gaseous SnCl2(CO), name: carbonyldichlorotin by binary-encounter-Bethe (BEB) theory on Hartree-Fock orbitals with an ωB97M-V threshold (remark: not checked against measurements) => total cross section for ionization by electron impact at 10 eV 0.0248 Å², total cross section for ionization by electron impact at 12 eV 0.431 Å², total cross section for ionization by electron impact at 15 eV 2.09 Å², total cross section for ionization by electron impact at 20 eV 5.05 Å², total cross section for ionization by electron impact at 30 eV 9.08 Å², total cross section for ionization by electron impact at 50 eV 12.2 Å²
gaseous Ir(SiH3)(CO)3, name: tricarbonyl(silyl)iridium by binary-encounter-Bethe (BEB) theory on Hartree-Fock orbitals with an ωB97M-V threshold (remark: not checked against measurements; Hartree-Fock's electronic state may differ from DFT's) => total cross section for ionization by electron impact at 10 eV 0.235 Å², total cross section for ionization by electron impact at 12 eV 0.904 Å², total cross section for ionization by electron impact at 15 eV 2.73 Å², total cross section for ionization by electron impact at 20 eV 5.76 Å², total cross section for ionization by electron impact at 30 eV 11.2 Å², total cross section for ionization by electron impact at 50 eV 15.9 Å²
gaseous BCl2(NEt2), name: dichloro(diethylamino)borane by binary-encounter-Bethe (BEB) theory on Hartree-Fock orbitals with an ωB97M-V threshold (remark: not checked against measurements) => total cross section for ionization by electron impact at 10 eV 0.0914 Å², total cross section for ionization by electron impact at 12 eV 0.380 Å², total cross section for ionization by electron impact at 15 eV 1.85 Å², total cross section for ionization by electron impact at 20 eV 6.21 Å², total cross section for ionization by electron impact at 30 eV 12.8 Å², total cross section for ionization by electron impact at 50 eV 18.6 Å²
gaseous SiMe3(CH2tBu), name: trimethyl(neopentyl)silane by binary-encounter-Bethe (BEB) theory on Hartree-Fock orbitals with an ωB97M-V threshold (remark: not checked against measurements) => total cross section for ionization by electron impact at 10 eV 0.0389 Å², total cross section for ionization by electron impact at 12 eV 0.435 Å², total cross section for ionization by electron impact at 15 eV 2.32 Å², total cross section for ionization by electron impact at 20 eV 8.11 Å², total cross section for ionization by electron impact at 30 eV 16.6 Å², total cross section for ionization by electron impact at 50 eV 23.6 Å²
gaseous Si(SiCl3)Cl2, name: dichloro(trichlorosilyl)silicon by binary-encounter-Bethe (BEB) theory on Hartree-Fock orbitals with an ωB97M-V threshold (remark: not checked against measurements) => total cross section for ionization by electron impact at 10 eV 0.208 Å², total cross section for ionization by electron impact at 12 eV 0.481 Å², total cross section for ionization by electron impact at 15 eV 2.10 Å², total cross section for ionization by electron impact at 20 eV 6.97 Å², total cross section for ionization by electron impact at 30 eV 13.7 Å², total cross section for ionization by electron impact at 50 eV 19.0 Å²
gaseous Ru(PF3)3, name: tris(trifluorophosphine)ruthenium by binary-encounter-Bethe (BEB) theory on Hartree-Fock orbitals with an ωB97M-V threshold (remark: not checked against measurements; Hartree-Fock's electronic state may differ from DFT's; a ground state's spin is unsure) => total cross section for ionization by electron impact at 10 eV 0.228 Å², total cross section for ionization by electron impact at 12 eV 0.749 Å², total cross section for ionization by electron impact at 15 eV 1.77 Å², total cross section for ionization by electron impact at 20 eV 3.82 Å², total cross section for ionization by electron impact at 30 eV 9.47 Å², total cross section for ionization by electron impact at 50 eV 15.9 Å²
gaseous Al(iBu)3, name: triisobutylaluminium (TIBA) by binary-encounter-Bethe (BEB) theory on Hartree-Fock orbitals with an ωB97M-V threshold (remark: not checked against measurements) => total cross section for ionization by electron impact at 10 eV 0.443 Å², total cross section for ionization by electron impact at 12 eV 1.18 Å², total cross section for ionization by electron impact at 15 eV 4.25 Å², total cross section for ionization by electron impact at 20 eV 12.2 Å², total cross section for ionization by electron impact at 30 eV 23.9 Å², total cross section for ionization by electron impact at 50 eV 33.6 Å²
gaseous MnH(CO)4, name: tetracarbonylhydridomanganese by binary-encounter-Bethe (BEB) theory on Hartree-Fock orbitals with an ωB97M-V threshold (remark: not checked against measurements; Hartree-Fock's electronic state may differ from DFT's) => total cross section for ionization by electron impact at 10 eV 0.356 Å², total cross section for ionization by electron impact at 12 eV 0.879 Å², total cross section for ionization by electron impact at 15 eV 1.72 Å², total cross section for ionization by electron impact at 20 eV 3.49 Å², total cross section for ionization by electron impact at 30 eV 7.77 Å², total cross section for ionization by electron impact at 50 eV 12.1 Å²
gaseous SbCl2(NHMe), name: dichloro(methylamido)antimony by binary-encounter-Bethe (BEB) theory on Hartree-Fock orbitals with an ωB97M-V threshold (remark: not checked against measurements) => total cross section for ionization by electron impact at 10 eV 0.100 Å², total cross section for ionization by electron impact at 12 eV 0.580 Å², total cross section for ionization by electron impact at 15 eV 2.34 Å², total cross section for ionization by electron impact at 20 eV 5.92 Å², total cross section for ionization by electron impact at 30 eV 10.8 Å², total cross section for ionization by electron impact at 50 eV 14.7 Å²
gaseous AsH(CF3), name: hydrido(trifluoromethyl)arsenic by binary-encounter-Bethe (BEB) theory on Hartree-Fock orbitals with an ωB97M-V threshold (remark: not checked against measurements) => total cross section for ionization by electron impact at 10 eV 0.0216 Å², total cross section for ionization by electron impact at 12 eV 0.247 Å², total cross section for ionization by electron impact at 15 eV 0.879 Å², total cross section for ionization by electron impact at 20 eV 2.00 Å², total cross section for ionization by electron impact at 30 eV 4.34 Å², total cross section for ionization by electron impact at 50 eV 6.71 Å²
gaseous AlMe2(OMe), name: methoxodimethylaluminium by binary-encounter-Bethe (BEB) theory on Hartree-Fock orbitals with an ωB97M-V threshold (remark: not checked against measurements) => total cross section for ionization by electron impact at 10 eV 0.0273 Å², total cross section for ionization by electron impact at 12 eV 0.340 Å², total cross section for ionization by electron impact at 15 eV 1.43 Å², total cross section for ionization by electron impact at 20 eV 4.42 Å², total cross section for ionization by electron impact at 30 eV 8.74 Å², total cross section for ionization by electron impact at 50 eV 12.3 Å²
gaseous FeCp(OH), name: (cyclopentadienyl)(hydroxo)iron by binary-encounter-Bethe (BEB) theory on Hartree-Fock orbitals with an ωB97M-V threshold (remark: not checked against measurements; its ionization threshold is unsure; Hartree-Fock's electronic state may differ from DFT's) => total cross section for ionization by electron impact at 10 eV 0.467 Å², total cross section for ionization by electron impact at 12 eV 1.17 Å², total cross section for ionization by electron impact at 15 eV 2.46 Å², total cross section for ionization by electron impact at 20 eV 5.37 Å², total cross section for ionization by electron impact at 30 eV 9.94 Å², total cross section for ionization by electron impact at 50 eV 14.0 Å²